ordered Ga0.75Al0.25N in Pm, C_N, Wyckoff position 1a at (0.88, 0, 0.67), chemical potentials most favourable to the defect by r²SCAN with HSE06 band edges => formation energy with Fermi level in mid gap 1.96 eV
InP, Sn migration by the vacancy mechanism, zinc-blende, on In's site, paired with a vacancy of In, charge -2 by RPA+ on r²SCAN's orbitals (remark: this method missed its lab check) => migration barrier (in all three dimensions) 2.00 eV
baddeleyite-type HfO2, Si_Hf–Ca_Hf pair by PBE0 (remark: the host may rearrange around Ca_Hf–Si_Hf(0)) => transition level above valence band (0/-2) 1.95 eV
LaBiO4 in C2/c, Bi_i by HSE => transition level above valence band (+3/+1) 1.88 eV, transition level below conduction band (+3/+1) 0.57 eV